Computed values

[HSE03] RbV2O5 in Pmmn: computed band gap = 1.03 eV
[PBE] WMo3O12 in Pm, +2.25% shear strain between [100] and [001]: computed band gap = 1.32 eV
[LDA] LiCaN in Pnma, +1% biaxial strain in the (001) plane: computed band gap = 1.53 eV
[HSE06] GaAlSb2 in P-4m2: computed band gap = 1.43 eV
[HSE06@PBE] InBP2 in P-4m2: computed band gap = 0.76 eV
[PW91] AgInP2C2 in P-3m1, at 3 GPa: computed band gap = 0.00 eV
[HSE06] RbLiCd2Cl6 in P4/mmm, at 3 GPa: computed band gap = 3.33 eV
[PBE] In2Al2BN5 in R3m: computed band gap = 0.36 eV